isolated system of one neutral copper atom and one neutral rhodium atom, lowest-energy state found, separate α and β spatial orbitals by scalar-relativistic r²SCAN => expectation value of S² (0.7 Å apart) 0.00, expectation value of S² (0.8 Å apart) 0.00, expectation value of S² (0.9 Å apart) 0.00, expectation value of S² (1 Å apart) 0.00, expectation value of S² (1.1 Å apart) 0.00, expectation value of S² (1.2 Å apart) 0.00
an isolated pair of neutral Mg and K atoms, lowest electronic state found, spin-unrestricted by scalar-relativistic r²SCAN => expectation value of S² (0.4 Å apart) 0.76, expectation value of S² (0.45 Å apart) 3.76, expectation value of S² (0.5 Å apart) 3.75, expectation value of S² (0.6 Å apart) 3.75, expectation value of S² (0.7 Å apart) 0.76, expectation value of S² (0.8 Å apart) 0.76
isolated system of one neutral selenium atom and one neutral yttrium atom, lowest-energy state found, separate α and β spatial orbitals by scalar-relativistic r²SCAN => expectation value of S² (0.3 Å apart) 0.76, expectation value of S² (0.35 Å apart) 0.75, expectation value of S² (0.4 Å apart) 0.75, expectation value of S² (0.45 Å apart) 0.75, expectation value of S² (0.5 Å apart) 0.75, expectation value of S² (0.6 Å apart) 0.75
isolated system of one neutral aluminum atom and one neutral iodine atom, lowest-energy state found, separate α and β spatial orbitals by scalar-relativistic r²SCAN => expectation value of S² (2 Å apart) 0.00, expectation value of S² (2.2 Å apart) 0.00